DFT results

ordered Cd0.5Zn0.5S in P3m1, -0.5% biaxial strain in the (0001) plane; GGA-PBEsol (remark: doubtful); low-frequency dielectric constant: 9.5
MgZnO2 in R-3m, -2% uniaxial strain along [0001]; GGA-PBEsol; low-frequency dielectric constant: 15.4
LaScO3 in P3m1, on the lattice of LaYO3; GGA-PBEsol; low-frequency dielectric constant: 29.5 [experiment: unstrained LaScO3 (Pnma): static permittivity 30 (298 K)]
CdGeO3 in R-3c, +2% biaxial strain in the (0001) plane; GGA-PBEsol (remark: doubtful); low-frequency dielectric constant: 45.3
sinoite (Si2N2O), -1.2% uniaxial strain along [100]; LDA; low-frequency dielectric constant: 6.2 [experiment: unstrained Si2N2O (orthorhombic, Cmc21): static permittivity 6.1 (ceramic, sintered with Li2O additive)]
NaAsF6 in R-3; GGA-PBE; low-frequency dielectric constant: 3.7
CaLa2TiO6 in R-3; GGA-PBE; low-frequency dielectric constant: 121.6
Ba2ZrSnO6 in P4/mmm; GGA-PBE; low-frequency dielectric constant: 33.9
ordered In0.5Ga0.5CuO2 in P-3m1; GGA-PBEsol (remark: doubtful); low-frequency dielectric constant: 10.1
cubic diamond (C), +1.5% biaxial strain in the (001) plane; GGA-PBEsol; low-frequency dielectric constant: 5.9 [experiment: unstrained C (diamond, Fd-3m): static permittivity 5.6 (at MHz)]
ordered Hf0.5Zr0.5O2 in Pc; GGA-PBEsol; low-frequency dielectric constant: 19.4 [experiment: Hf0.5Zr0.5O2 (alloy, mixed orthorhombic/tetragonal): static permittivity 61 (298 K, 10 nm ALD film, oxygen-deficient (0.1 s ozone dose), 1 kHz, zero bias, small-signal capacitance)]
anatase TiO2, started as C2/c; GGA-PBEsol; low-frequency dielectric constant: 48.5 [experiment: static permittivity 30 (anatase)]
ordered In0.4Al0.6P0.8As0.2 in R3m; r²SCAN; low-frequency dielectric constant: 10.7
NaAgCl2 in R-3m; GGA-PBE; low-frequency dielectric constant: 10.5
KF in Fm-3m, +1.5% uniaxial strain along [111], other dimensions held; GGA-PBEsol; low-frequency dielectric constant: 6.3 [experiment: unstrained KF (NaCl type, Fm-3m): static permittivity 5.5 (infrared reflectivity oscillator fit)]
cubic SrTiO3 in Pm-3m, at 5 GPa; GGA-PBEsol; low-frequency dielectric constant: 395.0 [experiment: SrTiO3 (Pm-3m) at ambient pressure: static permittivity 310 (293 K)]